{"formula": "WMoO₆ (tungsten molybdenum oxide)", "sg": "Amm2", "case": "shear strain of +3.38% between the [010] and [001] directions", "xc": "r2SCAN+rVV10", "remark": "doubtful", "hole effective mass (harmonic mean over directions) [m_0]": 1.545}